Computed values

formula	symmetry	case	method	remark	isotropic component of the ¹⁷⁷Hf hyperfine tensor [MHz]	axial part (A∥ − A_iso)/2 of the ¹⁷⁷Hf hyperfine tensor [MHz]
monoclinic HfO2	P21/c, No. 14	Al–S defect pair (Al_Hf–S_O), charge 0, spin 1/2, on the O site with 3 Hf at a mean 2.08 Å, about C1 symmetry, nucleus: Hf with 7 O at 2.08 to 2.24 Å and 1 S at 3.02 Å, 3.02 Å from the atom with the most spin	HSE06 hybrid DFT	this charge is never the stable one; the isotropic part lacks core polarization	-12.0	0.36